{"formula": "monoclinic zirconium(IV) oxide", "sg": "#14", "case": "N_{O}–N_{O} complex, charge -1, spin 1/2, on the O site with 4 Zr at a mean 2.21 Å and the O site with 4 Zr at a mean 2.21 Å, about Ci symmetry, nucleus: Zr with 6 O at 2.05 to 2.30 Å and 1 N at 2.18 Å, 2.18 Å from the atom with the most spin, mean of 2 alike", "xc": "r2SCAN on HSE06 geometries", "remark": "this charge is never the stable one", "C_Q(⁹¹Zr) [MHz]": -21.9, "net spin within the atom's Voronoi cell [electrons]": 0.008}
{"formula": "hafnium zirconate (HfZrO4)", "sg": "#7", "case": "C_{O}–Sr_{Hf} complex, polar orthorhombic phase, Hf and Zr in alternate (001) planes, charge +1, spin 1/2, on the O site with 2 Hf and 2 Zr at a mean 2.19 Å, about C1 symmetry, nucleus: Zr with 6 O at 2.03 to 2.31 Å and 1 C at 2.28 Å, 2.28 Å from the atom with the most spin", "xc": "r2SCAN on HSE06 geometries", "remark": "this charge is never the stable one", "C_Q(⁹¹Zr) [MHz]": 62.7, "net spin within the atom's Voronoi cell [electrons]": 0.093}